DFT results

formula & symmetry & system & theory & remark & result \\
\hline
InGaP2 & R-3m & (11-20) surface, 8.0 Å film & hybrid DFT (HSE06) & - & ionization energy 5.33 eV \\
tetragonal SnGa2In & P4/nmm, #129 & neutral vacancy on the tin sublattice, 32-atom cell & DFT (PBEsol) & - & average outward breathing displacement of the defect's nearest neighbours -0.173 Å; max. displacement of host atoms 0.669 Å \\
Zr3TaSi2 & Fmm2 & neutral Ta vacancy, 36-atom cell & DFT (PBEsol) & - & DOS within ~0.4 eV of EF 0.566 states/eV per atom \\
Mn2SnS6 & C2/m & sheet, 2 layers & rVV10 & - & ionization energy 6.25 eV \\
orthorhombic cesium trifluorostannate & Pnma, #62 & (010) facet, 4.5 Å film & DFT (PBEsol) & - & ionization energy 5.49 eV \\
RbNaPb2As2 & P3m1 & (11-20) surface, 6.4 Å film & HISS & - & calculated direct gap Eg,dir 0.757 eV \\
tetragonal Sn2CuPt9 & P4/mmm, #123 & palladium substituting for platinum (site 4 of 4), 1 in 18 & DFT (r2SCAN) & - & cell length a 3.976 Å; lattice parameter c 11.89 Å; mean distance between the dopant and its 12 nearest neighbours 2.791 Å; ΔV_atom/V_atom -0.075 % \\
MgLaRu2Ge2 & P4mm & neutral Ge-on-Ru antisite, 24-atom cell, from the pure elements & r²SCAN+SOC & doubtful: it includes the strain energy of another functional's geometry & formation energy 2.17 eV \\